Calculated properties

crystal; space group; system; functional; remark; result
non-crystalline Ga-Zn oxide of metal composition Ga:Zn = 1:2; -; "O atom (neighbours Zn at 1.83 Å (which has 3 O), Zn at 1.90 Å (4 O), Zn at 1.98 Å (4 O); 2.98 Å from the defect) at an O vacancy (charge +2; the missing O was bonded to 4 Zn; nearest metals Zn at 1.9 Å, Zn at 2.1 Å, Zn at 2.4 Å, Zn at 3.0 Å and Zn at 3.3 Å), spectrum broadened by 1 eV, photon energies calibrated using the experimental ZnO peak"; LAK with a full core hole on r²SCAN geometries; "not checked against measurements; a learned potential made the glass"; "peak absorption cross section at the oxygen K edge (1st peak out of 4) 0.88 Mb; maximum cross-section σ_max of O K-edge absorption peak 2 of 4 0.74 Mb; absolute height of the 3rd of 4 oxygen K-edge absorption peaks 0.58 Mb; σ_peak (O K-edge, peak 4 of 4) 0.46 Mb"
CH2 adsorbed on Ir(111) precovered with 1.9 hfac per nm²; -; 1.61 nm² cell, hfac: hexafluoroacetylacetonate; optB88-vdW//rev-vdW-DF2; "the same calculation in rev-vdW-DF2 missed its lab check on clean surfaces; an adsorbed state may be short-lived; the clean surface's cell may differ in width"; ΔE_ads relative to the clean surface (positive = weaker adsorption) -0.03 eV
a single Si adatom on monolayer 1T-ZrS2; -; -; transition-state theory on r²SCAN+rVV10; "this method missed its lab check on barriers; may depend on the cell and k-mesh"; "rate constant k_hop(25 °C) per path, easiest direction 1500 s⁻¹; rate constant k_hop(100 °C) per path, easiest direction 130000 s⁻¹; rate constant k_hop(250 °C) per path, easiest direction 1.9e+07 s⁻¹; rate constant k_hop(400 °C) per path, easiest direction 3.2e+08 s⁻¹"
(110)-oriented In₀.₅Ga₀.₅As with a clean surface; -; "etch step *InF2 + HF(g) → *InF2-F + H (on 1 As), where F is shared with Ga (HF splitting its H-F bond; once the site has reacted with 2 HF), simulation cell with a 1.46 nm² cross-section parallel to the surface"; r²SCAN+rVV10; the alloy is an ordered stand-in; bond distance of the new In–F bond in the final state 2.35 angstrom
H_i in a-In-Si-O (In:Si = 5:1); -; -; HSE06 (relaxed in HSE06); "a learned potential made the glass; not checked against measurements; some of its traps are shallow in r2SCAN, and may ionise in a larger cell"; standard deviation over sites of the energy difference ΔE (hydroxyl adjacent to two trapped electrons minus hydride) at charge -1 0.40 eV
gaseous InMe2(NSi2H6); -; name: (disilylamido)dimethylindium; G0W0@ωB97X-D3(BJ)//ωB97X-D3(BJ); not checked against measurements; "electron binding energy of occupied level 2, numbered downward from the highest with degenerate levels taken together 9.9 eV; electron binding energy of occupied level 3, numbered downward from the highest with degenerate levels taken together 10.2 eV; electron binding energy of occupied level 4, numbered downward from the highest with degenerate levels taken together 11.7 eV; electron binding energy of occupied level 5, numbered downward from the highest with degenerate levels taken together 12.1 eV; electron binding energy of occupied level 6, numbered downward from the highest with degenerate levels taken together 12.4 eV; electron binding energy of occupied level 7, numbered downward from the highest with degenerate levels taken together 12.8 eV"
N replacing O near the interface of an amorphous Al₂O₃ layer on amorphous InGa₃Zn₂O₈; -; z = 6.3 Å into a-InGa₃Zn₂O₈ (z = 0 at interface 1), bonding neighbors: 1 Ga, 2 In, 1 Zn; r2SCAN meta-GGA; "one site in one model; the glass itself may hold the carrier; includes a wider rearrangement of the stack; not converged with the cell's size; an unsure charge correction; the same calculation in HSE06 missed its lab check"; "trap energy ET − EV for the +5/+3 transition, with respect to the a-InGa₃Zn₂O₈ valence band 1.31 eV; trap energy ET − EV for the +3/-1 transition, with respect to the a-InGa₃Zn₂O₈ valence band 1.44 eV"
non-crystalline Ga-Zn oxide of metal composition Ga:Zn = 5:1; -; "O atom (bonded to 2 Ga and 1 Zn; 2.40 Å from the defect) at an O vacancy (charge +2; the missing O was bonded to 3 Ga; nearest metals Ga at 2.0 Å, Ga at 2.1 Å, Ga at 2.7 Å, Ga at 2.7 Å and Zn at 3.2 Å)"; r2SCAN meta-GGA; "not checked against measurements; a learned potential made the glass; without the cell's charged background, about 0.2 eV higher per unit of positive charge; with the core hole its sign may differ"; "ΔEB(O 1s, initial state) with respect to the pristine-film O average -0.11 eV; initial-state contribution to the O 1s binding energy shift, referenced to the same atom with no defect present 0.49 eV"
gaseous SeH(NHtBu); -; name: (tert-butylamido)hydridoselenium; binary-encounter-Bethe (BEB) theory on G0W0 levels//ωB97X-D3(BJ); not checked against measurements; "70 eV total electron ionisation (EI) cross-section 19.0 Å²; 100 eV total electron ionisation (EI) cross-section 18.3 Å²; 200 eV total electron ionisation (EI) cross-section 14.2 Å²; 500 eV total electron ionisation (EI) cross-section 8.17 Å²; 1000 eV total electron ionisation (EI) cross-section 4.91 Å²"
the gas-phase reaction RuBr4 → RuBr3 + Br; -; -; a collision-limit estimate on CCSD(T)//PBE0-D3(BJ); "not checked against measurements; the program warned about an electronic state"; "log10(k∞,max/s⁻¹) at 200 °C -3.4; log10(k∞,max/s⁻¹) at 300 °C 0.4; log10(k∞,max/s⁻¹) at 400 °C 3.1"
clean Si(001)-2×1, strained by +1.5% in its plane; -; reaction Sn (adatom) + Si (top layer) → Sn (top layer) + Si (adatom) (an adatom's exchange into the top layer), 2.44 nm² cell; transition-state theory on rev-vdW-DF2//r²SCAN+rVV10; "not checked against measurements; a higher saddle may lie on the way; its electronic state is in doubt"; "log10 of the rate constant in s⁻¹ at 400 °C 4.4; log10 of the rate constant in s⁻¹ at 600 °C 6.3; log10 of the rate constant in s⁻¹ at 800 °C 7.5; log10 of the rate constant in s⁻¹ at 1000 °C 8.3"
CoCl₂/CoSi₂(111) (Si termination, N(CH₃)₂ precoverage 3.6 nm⁻²); -; 1.12 nm² of surface per periodic cell; optB88-vdW//rev-vdW-DF2; the same calculation in rev-vdW-DF2 missed its lab check on clean surfaces; "energy of adsorption (negative = exothermic) -3.31 eV; ΔE_ads relative to the clean surface (positive = weaker adsorption) 0.06 eV"
Sc-N bond cleavage of ScCl₂(H₂O)-NHSc(OH)₂(H₂O) by aqueous H₂O₂ on a path conserving the O-O bond of H₂O₂, with ScCl₂(H₂O)-NHSc(OH)₂(H₂O) a cluster model of ScN; -; 3 additional explicit waters, etchant concentration 1 mol/L, via initial coordination of the entering group to the metal; ωB97M-V/C-PCM//B3LYP-D4; "this method missed its lab check; includes the metal's uptake of water; the metal may hold too few waters; forms with a further bridge, which can be much lower, were left out"; "G(reactant complex) − G(separated reactants) at 25 °C -107.0 kJ/mol; ΔG‡(TS1) vs. separated reactants (Sc–O formation, 25 °C) -104.8 kJ/mol; ΔG(INT1) at 25 °C relative to separated reactants (scissile bond intact, incoming non-water ligand coordinated to the metal) -136.7 kJ/mol; Gibbs free energy of the second intermediate (bond intact, new non-water ligand on the metal) relative to the separated reactants at 25 °C -141.4 kJ/mol; ΔG of the product complex vs. separated reactants (25 °C) -206.9 kJ/mol"
wurtzite GaN alloyed with Zn and Ge at 25% and 25% of the cation sites, respectively; -; σ = 0, monodomain, single SQS configuration, Ga₂₄Zn₁₂Ge₁₂N₄₈; HSE06 hybrid DFT; not checked against measurements; "C11 335 GPa; C12 125 GPa; C13 94 GPa; C33 373 GPa; C44 91 GPa"
monoclinic HfO2; P21/c; W on Hf's site next to a vacancy of O, on the O site with 3 Hf neighbours at a mean 2.08 Å, net spin 2 μB at charge +2 and 1 μB at charge +1, in a metastable form at charge +2 and +1; HSE06 hybrid DFT; such values missed their lab check; emission FWHM at 0 K for electron capture in charge state +2 0.45 eV
clean Ag(111); -; "O atom (in ClMoO2; bonded to Mo, and to Ag of the surface) of the adsorbed product of the step MoO2Cl2 → MoO2Cl* + Cl*, coverage = 0.87/nm2"; r²SCAN ΔSCF on r²SCAN+rVV10 geometries; "its lab check passed, but had no case like this; the product may have lower forms"; O 1s BE (vs. EF, one-point calibration to experiment) 529.99 eV
excess Ir atom in non-crystalline Al₂SiO₅; -; midgap Fermi level; r2SCAN meta-GGA; "not checked against measurements; a learned potential made the glass"; ground-state charge state 0.00 e
GaSb:Se (F-43m, [Se] = 1.1×10²¹ cm⁻³, 6.25% of the Sb sublattice); -; regular array of uncharged dopant atoms, r2SCAN+rVV10-optimized cell of the undoped host, spin-orbit effects omitted; HSE06 on r²SCAN geometries; not checked against measurements; "energy separation of the L valley from the lowest conduction band minimum in the undoped crystal 0.178 eV; Δ(EL − Ec) of the L conduction valley on doping 0.271 eV; energy of the Δ valley (0.81 of the way from Γ to X) above the conduction band minimum in the undoped host 0.527 eV; (EΔ − Ec)_doped − (EΔ − Ec)_undoped for the conduction valley at k = 0.81 ΓX 0.301 eV"
HfF4(100); -; reaction Hf* + 4 F* + 2 Htfac(g) → Hf vacancy + HfF2(tfac)2(g) + 2 HF(g) (tfac = trifluoroacetylacetonate) at a top Hf atom (originally bonded to 6 F), 1.52 nm² cell; RPBE//r²SCAN+rVV10; r2SCAN+rVV10 missed its lab check on which materials etch; overall reaction energy, normalised to the number of atoms removed 1.12 eV
single adatom of Mn at a step of type A (square microfacet) on Ni(111); -; -; RPBE; -; E(step foot) − E(terrace) -0.729 eV
splitting of Hf(NH₂)(HF)F₃* into Hf(NH₂)F₃* + HF* on the mixed hafnium/nitrogen-terminated HfN(100) surface; -; -; harmonic transition-state theory on rev-vdW-DF2; "this method missed its lab check on barriers; freeing the products takes more than this barrier; a reactant or product has no intact minimum"; "log10 of the rate constant of the forward reaction in s⁻¹ at 200 °C 10.0; log10 of the rate constant of the forward reaction in s⁻¹ at 300 °C 10.5; log10 of the rate constant of the forward reaction in s⁻¹ at 400 °C 10.8"
ordered In₀.₂₅Al₀.₇₅As; No. 215; Nb at the Al position, chemically ordered alloy; DD-RSH-CAM; -; "distance between Nb and its nearest neighbor As in the +2 charge state 2.47 angstrom; off-center distance of the Nb dopant, charge state +2 0.03 angstrom; distance between Nb and its nearest neighbor As in the +1 charge state 2.51 angstrom; off-center distance of the Nb dopant, charge state +1 0.02 angstrom; distance between Nb and its nearest neighbor As in the 0 charge state 2.55 angstrom; off-center distance of the Nb dopant, charge state 0 0.01 angstrom"
wurtzite AlN alloyed with Ga and Gd at 12.5% and 12.5% of the cation sites, respectively; -; 0 GPa, one Al₃₆Ga₆Gd₆N₄₈ quasirandom supercell, spatially uniform +P to −P switching through P6_3/mmc; DFT-LDA; -; Ps along c (ΔP/2) 126.7 μC/cm²
4H-silicon carbide; -; Ge at the Si position neighboring interstitial H, Si site with quasi-cubic stacking, spin magnetic moments of 0 μB in the +1 charge state and 1 μB in the 0 charge state, with the +1 state in a metastable atomic configuration; r2SCAN meta-GGA; "a lower electronic state was found; one charge is never the lowest (negative U); one vibration describes it poorly; from an extrapolated curve; such barriers missed their lab check, and real ones can be far lower"; "classical activation energy for electron capture at charge +1, from the CC diagram 0.28 eV; Marcus barrier height for electron trapping at the defect with charge +1 0.22 eV; hole capture barrier from Marcus theory (initial charge state 0) 0.00 eV"